Calculated properties

[binary-encounter-Bethe (BEB) theory on G0W0 levels//ωB97X-D3(BJ)] gaseous InMe2(OAc), name: (acetato)dimethylindium (remark: not checked against measurements): electron ionization (EI) cross-section peak energy = 80 eV